Calculated properties

We ran HSE06 on r2SCAN geometries on an H atom (neighbours Zn at 1.61 Å (which has 3 O), Ga at 1.90 Å (5 O); nearest O at 2.55 and 2.55 Å) at an O vacancy with one H 2.2 Å away (charge -1; as H on metal; the missing O was bonded to 1 In, 1 Ga and 1 Zn; the metals nearest to the vacant site are In at 1.6 Å, Ga at 1.7 Å, Zn at 2.5 Å, Zn at 2.7 Å and Ga at 3.7 Å) in InGaZnO4 (amorphous) (remark: such values missed their lab check, which had only other elements; a learned potential made the glass; metals trap two of the electrons, and in HSE06 such forms are almost never as stable as charge +1) and found that its C_Q(²H) is 0.063 MHz and its electric-field-gradient (EFG) asymmetry η is 0.33.
We ran LAK on r2SCAN geometries on an H atom (of a hydroxyl; nearest O at 0.983 and 1.90 Å; its O has Zn at 1.99 Å (which has 4 O), Ga at 2.04 Å (5 O), Zn at 2.17 Å (4 O)) at an O vacancy holding two H (charge +2; as one H on metal and a hydroxyl; the missing O was bonded to 1 In, 1 Ga and 1 Zn; nearest metals Ga at 2.1 Å, Zn at 2.2 Å, In at 2.7 Å, Ga at 2.8 Å and Zn at 3.1 Å) in amorphous In-Ga-Zn oxide (In:Ga:Zn = 1:4:1) (remark: such values missed their lab check, which had only other elements; a learned potential made the glass) and found that its C_Q(²H) is 0.242 MHz and its electric-field-gradient (EFG) asymmetry η is 0.03.
We ran HSE06 on r2SCAN geometries on an H atom (of a hydroxyl; nearest O at 0.973 and 2.11 Å; its O has Zn at 1.98 Å (which has 4 O), In at 2.10 Å (5 O)) at interstitial H (charge +1; as a hydroxyl; nearest metals Zn at 2.4 Å, In at 2.6 Å, In at 2.7 Å, In at 2.8 Å and In at 3.4 Å) in In-Ga-Zn oxide (amorphous, 3:1:1 metal atomic ratio) (remark: such values missed their lab check, which had only other elements; a learned potential made the glass) and found that its C_Q(²H) is 0.275 MHz and its electric-field-gradient (EFG) asymmetry η is 0.09.
We ran HSE06 on r2SCAN geometries on an H atom (neighbours Zn at 1.69 Å (which has 3 O), Zn at 1.72 Å (3 O); nearest O at 2.46 and 2.69 Å; H at 1.53 Å) at two interstitial H from a split H2 (charge 0; as one H on metal and a hydroxyl; the metals nearest to either H are Zn at 1.7 Å, Zn at 1.7 Å, Zn at 2.3 Å, Zn at 2.4 Å and Zn at 2.6 Å) in amorphous In-Zn mixed oxide with a molar In-to-Zn ratio of 1:5 (remark: such values missed their lab check, which had only other elements; a learned potential made the glass; the sign means little, as η is near 1) and found that its C_Q(²H) is -0.048 MHz and its electric-field-gradient (EFG) asymmetry η is 0.93.
When an H atom (of a hydroxyl; nearest O at 0.975 and 2.13 Å; its O has Zn at 1.99 Å (which has 4 O), Zn at 2.14 Å (5 O), In at 2.39 Å (6 O)) at interstitial H (charge -1; as a hydroxyl; nearest metals Zn at 2.4 Å, In at 2.5 Å, Zn at 2.6 Å, In at 2.7 Å and Zn at 2.7 Å) in amorphous In-Zn mixed oxide with a molar In-to-Zn ratio of 1:2 is calculated with LAK on r2SCAN geometries (remark: such values missed their lab check, which had only other elements; a learned potential made the glass; it may ionize in a larger cell; metals trap two of the electrons, and in HSE06 such forms are almost never as stable as charge +1), the C_Q(²H) is 0.269 MHz and the electric-field-gradient (EFG) asymmetry η is 0.04.
When an H atom (neighbours Ga at 1.52 Å (which has 3 O); nearest O at 2.60 and 2.65 Å) at an O vacancy holding one H (charge -1; as H on metal; the missing O was bonded to 1 In, 1 Ga and 1 Zn; nearest metals In at 1.7 Å, Ga at 1.8 Å, Ga at 2.7 Å, Ga at 3.1 Å and In at 3.7 Å) in In-Ga-Zn oxide (amorphous, 3:2:1 metal atomic ratio) is calculated with HSE06 on r2SCAN geometries (remark: such values missed their lab check, which had only other elements; a learned potential made the glass; metals trap two of the electrons, and in HSE06 such forms are almost never as stable as charge +1; includes a lasting rearrangement of the glass), the C_Q(²H) is 0.086 MHz and the electric-field-gradient (EFG) asymmetry η is 0.02.
We ran LAK on r2SCAN geometries on an H atom (of a hydroxyl; nearest O at 0.993 and 1.68 Å; its O has Ga at 1.92 Å (which has 4 O), Ga at 1.95 Å (5 O)) at interstitial H (charge +1; as a hydroxyl; nearest metals Ga at 2.3 Å, Ga at 2.4 Å, Ga at 2.7 Å, Ga at 2.9 Å and Ga at 3.0 Å) in amorphous Ga-Zn oxide (Ga:Zn = 5:1) (remark: such values missed their lab check, which had only other elements; a learned potential made the glass) and found that its C_Q(²H) is 0.207 MHz and its electric-field-gradient (EFG) asymmetry η is 0.11.
When an H atom (neighbours Zn at 1.60 Å (which has 2 O), Zn at 1.71 Å (4 O); nearest O at 2.57 and 2.73 Å) at an O vacancy with one H 3.0 Å away (charge -1; as H on metal; the missing O was bonded to 1 In and 2 Zn; the metals nearest to the vacant site are In at 1.5 Å, Zn at 1.7 Å, Zn at 2.6 Å, Ga at 3.1 Å and Zn at 3.1 Å) in In-Ga-Zn oxide (amorphous, 1:1:4 metal atomic ratio) is calculated with LAK on r2SCAN geometries (remark: such values missed their lab check, which had only other elements; a learned potential made the glass; metals trap two of the electrons, and in HSE06 such forms are almost never as stable as charge +1), the C_Q(²H) is 0.077 MHz and the electric-field-gradient (EFG) asymmetry η is 0.30.
We ran HSE06 on r2SCAN geometries on an H atom (neighbours Zn at 1.77 Å (which has 4 O), Zn at 1.78 Å (4 O); nearest O at 2.58 and 2.59 Å) at interstitial H (charge -1; as H on metal; nearest metals Zn at 1.8 Å, Zn at 1.8 Å, Zn at 2.6 Å, Zn at 2.8 Å and Zn at 2.8 Å) in amorphous Ga-Zn mixed oxide with a molar Ga-to-Zn ratio of 1:5 (remark: such values missed their lab check, which had only other elements; a learned potential made the glass; usually not the lowest form at this charge) and found that its C_Q(²H) is 0.055 MHz and its electric-field-gradient (EFG) asymmetry η is 0.11.
We ran LAK on r2SCAN geometries on an H atom (neighbours In at 1.96 Å (which has 5 O), In at 1.96 Å (5 O); nearest O at 2.60 and 2.63 Å) at an O vacancy holding two H (charge 0; as two H on metals; the missing O was bonded to 3 In and 1 Zn; nearest metals In at 2.0 Å, In at 2.1 Å, Zn at 2.5 Å, In at 2.6 Å and Zn at 3.2 Å) in In-Ga-Zn oxide (amorphous, 2:1:3 metal atomic ratio) (remark: such values missed their lab check, which had only other elements; a learned potential made the glass) and found that its C_Q(²H) is 0.059 MHz and its electric-field-gradient (EFG) asymmetry η is 0.05.
We ran HSE06 on r2SCAN geometries on an H atom (of a hydroxyl; nearest O at 0.983 and 1.99 Å; its O has Zn at 1.99 Å (which has 4 O), In at 2.30 Å (6 O), In at 2.46 Å (6 O)) at interstitial H (charge +1; as a hydroxyl; nearest metals Zn at 2.4 Å, Zn at 2.6 Å, In at 2.7 Å, In at 2.9 Å and In at 2.9 Å) in amorphous In-Zn mixed oxide with a molar In-to-Zn ratio of 2:1 (remark: such values missed their lab check, which had only other elements; a learned potential made the glass) and found that its C_Q(²H) is 0.243 MHz and its electric-field-gradient (EFG) asymmetry η is 0.04.
We ran DFT (r2SCAN) on an H atom (of a hydroxyl; nearest O at 0.982 and 1.91 Å; its O has Ga at 1.95 Å (which has 5 O), In at 2.18 Å (6 O), In at 2.51 Å (5 O)) at interstitial H (charge -1; as a hydroxyl; nearest metals Ga at 2.5 Å, In at 2.6 Å, In at 2.7 Å, In at 3.0 Å and In at 3.2 Å) in In-Ga-Zn oxide (amorphous, 2:3:1 metal atomic ratio) (remark: such values missed their lab check, which had only other elements; a learned potential made the glass; it may ionize in a larger cell; metals trap two of the electrons, and in HSE06 such forms are almost never as stable as charge +1) and found that its C_Q(²H) is 0.243 MHz and its electric-field-gradient (EFG) asymmetry η is 0.09.
When an H atom (of a hydroxyl; nearest O at 0.987 and 1.76 Å; its O has Ga at 1.92 Å (which has 4 O), In at 2.15 Å (4 O)) at an O vacancy holding two H (charge +2; as one H on metal and a hydroxyl; the missing O was bonded to 3 In and 1 Ga; nearest metals In at 2.0 Å, In at 2.2 Å, Ga at 2.4 Å, In at 2.8 Å and In at 3.8 Å) in amorphous In-Ga mixed oxide with a molar In-to-Ga ratio of 1:1 is calculated with DFT (r2SCAN) (remark: such values missed their lab check, which had only other elements; a learned potential made the glass), the C_Q(²H) is 0.222 MHz and the electric-field-gradient (EFG) asymmetry η is 0.11.
When an H atom (of a hydroxyl; nearest O at 1.009 and 1.62 Å; its O has Zn at 2.00 Å (which has 4 O), In at 2.20 Å (5 O), In at 2.22 Å (5 O)) at an O vacancy holding two H (charge +2; as one H on metal and a hydroxyl; the missing O was bonded to 2 In and 2 Zn; nearest metals Zn at 1.9 Å, In at 2.1 Å, Zn at 2.6 Å, In at 3.0 Å and In at 3.6 Å) in amorphous In-Zn mixed oxide with a molar In-to-Zn ratio of 1:1 is calculated with DFT (r2SCAN) (remark: such values missed their lab check, which had only other elements; a learned potential made the glass), the C_Q(²H) is 0.169 MHz and the electric-field-gradient (EFG) asymmetry η is 0.02.
We ran LAK on r2SCAN geometries on an H atom (neighbours Ga at 1.51 Å (which has 3 O); nearest O at 2.29 and 2.63 Å) at an O vacancy holding one H (charge +1; as H on metal; the missing O was bonded to 3 Ga; nearest metals Ga at 1.6 Å, Ga at 2.8 Å, Ga at 3.0 Å, Ga at 3.1 Å and Ga at 3.3 Å) in amorphous Ga2O3 (remark: such values missed their lab check, which had only other elements; a learned potential made the glass) and found that its C_Q(²H) is 0.096 MHz and its electric-field-gradient (EFG) asymmetry η is 0.07.
We ran HSE06 on r2SCAN geometries on an H atom (of a hydroxyl; nearest O at 1.004 and 1.60 Å; its O has In at 2.24 Å (which has 6 O), In at 2.28 Å (5 O), In at 2.33 Å (6 O)) at interstitial H (charge +1; as a hydroxyl; nearest metals In at 2.6 Å, In at 2.6 Å, In at 2.6 Å, In at 2.8 Å and In at 3.2 Å) in amorphous In-Ga mixed oxide with a molar In-to-Ga ratio of 3:1 (remark: such values missed their lab check, which had only other elements; a learned potential made the glass; includes a lasting rearrangement of the glass) and found that its C_Q(²H) is 0.181 MHz and its electric-field-gradient (EFG) asymmetry η is 0.03.
When an H atom (of a hydroxyl; nearest O at 0.970 and 2.19 Å; its O has Ga at 1.93 Å (which has 5 O), Ga at 1.94 Å (4 O)) at interstitial H (charge +1; as a hydroxyl; nearest metals Ga at 2.5 Å, Ga at 2.5 Å, Zn at 2.9 Å, In at 3.0 Å and In at 3.9 Å) in In-Ga-Zn oxide (amorphous, 1:2:1 metal atomic ratio) is calculated with DFT (r2SCAN) (remark: such values missed their lab check, which had only other elements; a learned potential made the glass), the C_Q(²H) is 0.283 MHz and the electric-field-gradient (EFG) asymmetry η is 0.09.
When an H atom (neighbours Ga at 1.72 Å (which has 4 O), In at 1.90 Å (4 O); nearest O at 2.52 and 2.53 Å) at interstitial H (charge -1; as H on metal; nearest metals Ga at 1.7 Å, In at 1.9 Å, In at 2.9 Å, In at 3.2 Å and Ga at 3.6 Å) in amorphous In-Ga mixed oxide with a molar In-to-Ga ratio of 2:1 is calculated with HSE06 on r2SCAN geometries (remark: such values missed their lab check, which had only other elements; a learned potential made the glass; usually not the lowest form at this charge), the C_Q(²H) is 0.066 MHz and the electric-field-gradient (EFG) asymmetry η is 0.28.
When an H atom (neighbours Ga at 1.66 Å (which has 4 O), Zn at 1.78 Å (4 O); nearest O at 2.37 and 2.40 Å) at interstitial H (charge -1; as H on metal; nearest metals Ga at 1.7 Å, Zn at 1.8 Å, Zn at 2.3 Å, Ga at 2.4 Å and Ga at 3.5 Å) in In-Ga-Zn oxide (amorphous, 1:1:2 metal atomic ratio) is calculated with DFT (r2SCAN) (remark: such values missed their lab check, which had only other elements; a learned potential made the glass; usually not the lowest form at this charge), the C_Q(²H) is 0.046 MHz and the electric-field-gradient (EFG) asymmetry η is 0.24.
When an H atom (of a hydroxyl; nearest O at 0.995 and 1.57 Å; its O has Ga at 1.95 Å (which has 4 O), Ga at 2.24 Å (5 O), In at 2.24 Å (6 O)) at interstitial H (charge +1; as a hydroxyl; nearest metals Ga at 2.4 Å, Ga at 2.5 Å, Ga at 2.6 Å, In at 2.8 Å and Ga at 2.8 Å) in amorphous In-Ga oxide (In:Ga = 1:5) is calculated with HSE06 on r2SCAN geometries (remark: such values missed their lab check, which had only other elements; a learned potential made the glass), the C_Q(²H) is 0.195 MHz and the electric-field-gradient (EFG) asymmetry η is 0.01.
When an H atom (neighbours Ga at 1.67 Å (which has 3 O), Ga at 1.69 Å (3 O); nearest O at 2.50 and 2.61 Å) at an O vacancy holding one H (charge +1; as H on metal; the missing O was bonded to 2 Ga; nearest metals Ga at 1.8 Å, Ga at 2.0 Å, Ga at 2.7 Å, In at 3.3 Å and In at 3.6 Å) in amorphous In-Ga mixed oxide with a molar In-to-Ga ratio of 1:2 is calculated with DFT (r2SCAN) (remark: such values missed their lab check, which had only other elements; a learned potential made the glass), the C_Q(²H) is 0.088 MHz and the electric-field-gradient (EFG) asymmetry η is 0.24.
We ran DFT (r2SCAN) on an H atom (neighbours Zn at 1.67 Å (which has 3 O), In at 1.87 Å (5 O); nearest O at 2.31 and 2.60 Å) at an O vacancy with one H 4.0 Å away (charge -1; as H on metal; the missing O was bonded to 2 In and 2 Zn; the metals nearest to the vacant site are In at 1.3 Å, In at 1.7 Å, In at 2.8 Å, Zn at 3.8 Å and Ga at 3.8 Å) in In-Ga-Zn oxide (amorphous, 3:1:2 metal atomic ratio) (remark: such values missed their lab check, which had only other elements; a learned potential made the glass; metals trap two of the electrons, and in HSE06 such forms are almost never as stable as charge +1) and found that its C_Q(²H) is 0.076 MHz and its electric-field-gradient (EFG) asymmetry η is 0.15.
When an H atom (neighbours In at 1.87 Å (which has 5 O), In at 2.04 Å (4 O); nearest O at 2.60 and 2.70 Å; H at 2.28 Å) at an O vacancy holding two H (charge 0; as two H on metals; the missing O was bonded to 4 In; nearest metals In at 2.1 Å, In at 2.2 Å, In at 2.3 Å, In at 2.4 Å and Ga at 3.2 Å) in In-Ga-Zn oxide (amorphous, 4:1:1 metal atomic ratio) is calculated with HSE06 on r2SCAN geometries (remark: such values missed their lab check, which had only other elements; a learned potential made the glass), the C_Q(²H) is 0.059 MHz and the electric-field-gradient (EFG) asymmetry η is 0.07.
When an H atom (neighbours In at 1.81 Å (which has 4 O), In at 2.08 Å (5 O), In at 2.21 Å (3 O); nearest O at 2.47 and 2.63 Å) at an O vacancy with one H 2.5 Å away (charge -1; as H on metal; the missing O was bonded to 3 In; the metals nearest to the vacant site are In at 1.9 Å, In at 2.2 Å, In at 2.4 Å, In at 2.5 Å and Ga at 3.6 Å) in In-Ga-Zn oxide (amorphous, 5:1:6 metal atomic ratio) is calculated with LAK on r2SCAN geometries (remark: such values missed their lab check, which had only other elements; a learned potential made the glass; it may ionize in a larger cell; metals trap two of the electrons, and in HSE06 such forms are almost never as stable as charge +1; includes a lasting rearrangement of the glass), the C_Q(²H) is 0.056 MHz and the electric-field-gradient (EFG) asymmetry η is 0.48.